Simulation summary

* MgLaCu2Ge2 in P-3m1: DFT (PBEsol) formation energy per atom -0.51 eV per atom